Calculated properties

Task: estimate the r2SCAN+rVV10 result for Mg(NH2)2 in I-42d.
Answer: E_f -0.60 eV per atom